Calculated properties

When the rubidium mercury fluoride Rb₂HgF₆ (Fm3̄m) is calculated with r2SCAN, the energy offset ΔE to the next same-spin valence band is 0.02 eV.
When Ag3(PO4)2 (P1) is calculated with r2SCAN, the energy offset ΔE to the next same-spin valence band is 0.03 eV.
We ran r2SCAN on GdSiO (R-3m) and found that its energy offset ΔE to the next same-spin valence band is 0.74 eV.
We ran r2SCAN on the barium magnesium iridium oxide Ba₂MgIrO₆ (Fm3̄m) and found that its energy offset ΔE to the next same-spin valence band is 0.29 eV.
We ran r2SCAN on the strontium palladium plutonium oxide SrPdPuO₆ (P3̄1c) and found that its energy offset ΔE to the next same-spin valence band is 0.00 eV.
We ran r2SCAN on melilite-type Be₂Gd₂GeO₇ and found that its energy offset ΔE to the next same-spin valence band is 0.00 eV.
When Fe₅O₂₄P₆Te (P1) is calculated with r2SCAN+U, the energy offset ΔE to the next same-spin valence band is 0.35 eV and the E_VBM − E_VBM(opposite spin) is 0.34 eV.
When the bismuth cobalt oxide Bi₃CoO₆ (Cmc2₁) is calculated with r2SCAN+U, the energy offset ΔE to the next same-spin valence band is 0.00 eV.
We ran r2SCAN+U on the barium chromium fluoride BaCrF₅ (P2₁2₁2₁) and found that its energy offset ΔE to the next same-spin valence band is 0.00 eV.
When the cesium rhenium iodide Cs₂ReI₆ (Fm3̄m) is calculated with r2SCAN+rVV10, the energy offset ΔE to the next same-spin valence band is 0.00 eV.
When the thallium strontium neptunium selenide Tl₂SrNpSe₄ (P2/m) is calculated with r2SCAN+rVV10, the energy offset ΔE to the next same-spin valence band is 0.49 eV.
We ran r2SCAN on IO₈P₂Pu (C2/m) and found that its energy offset ΔE to the next same-spin valence band is 0.02 eV.
When the rubidium copper manganese chloride RbCu₂MnCl₈ (P1̄) is calculated with r2SCAN+U+rVV10, the energy offset ΔE to the next same-spin valence band is 0.06 eV.
We ran r2SCAN+rVV10 on the potassium europium iodide KEu₂I₅ (P2₁/c) and found that its energy offset ΔE to the next same-spin valence band is 0.00 eV and its E_VBM − E_VBM(opposite spin) is 2.50 eV.
When Ba₂NiO₆Te (R3̄m) is calculated with r2SCAN+U, the energy offset ΔE to the next same-spin valence band is 0.06 eV.
We ran r2SCAN on the rubidium chromium neptunium sulfide Rb₂Cr₂NpS₆ (C2/m) and found that its energy offset ΔE to the next same-spin valence band is 0.08 eV.
We ran r2SCAN on Rb2PuO4 (I4/mmm) and found that its energy offset ΔE to the next same-spin valence band is 0.81 eV.
When the cerium silver copper chloride CeAg₂CuCl₈ (P1̄) is calculated with r2SCAN+rVV10, the energy offset ΔE to the next same-spin valence band is 0.01 eV.
When the thallium rhodium neptunium sulfide Tl₂Rh₂NpS₆ (C2/m) is calculated with r2SCAN, the energy offset ΔE to the next same-spin valence band is 0.11 eV.
When the sodium strontium iridium oxide Na₂SrIrO₄ (I4̄m2) is calculated with r2SCAN, the energy offset ΔE to the next same-spin valence band is 0.41 eV.
When the manganese iron telluride MnFeTe₂ (P4̄m2) is calculated with r2SCAN+rVV10, the energy offset ΔE to the next same-spin valence band is 0.01 eV.
We ran r2SCAN on the potassium plutonium oxide K₆PuO₆ (R3̄) and found that its energy offset ΔE to the next same-spin valence band is 0.81 eV and its E_VBM − E_VBM(opposite spin) is 1.43 eV.
When the strontium calcium manganese sulfide SrCaMnS₃ (Cmcm) is calculated with r2SCAN, the energy offset ΔE to the next same-spin valence band is 0.00 eV.
We ran r2SCAN+U on Ba₂CoLa₂O₁₂Te₂ (R3̄) and found that its energy offset ΔE to the next same-spin valence band is 0.01 eV.